{"compound": "Zr6FeNi", "space_group": "I4/mmm", "method": "PBEsol", "density of states within about 0.2 eV of the Fermi energy [states/eV per atom]": 1.012, "near-E_F spin polarization [%]": -1.92, "largest on-site spin moment [μB]": 0.539}
{"compound": "V2MnAl", "space_group": "P42/mmc", "method": "r2SCAN", "density of states within about 0.2 eV of the Fermi energy [states/eV per atom]": 0.555}
{"compound": "Y2TiAg6", "space_group": "P6/mmm", "method": "LDA", "density of states within about 0.2 eV of the Fermi energy [states/eV per atom]": 0.943}
{"compound": "IrCo5", "space_group": "P-62m", "method": "HSE06", "remark": "doubtful: it relaxed to a cell whose proportions differ from the given one's by over 8%", "density of states within about 0.2 eV of the Fermi energy [states/eV per atom]": 0.448, "near-E_F spin polarization [%]": -45.41, "largest on-site spin moment [μB]": 2.123}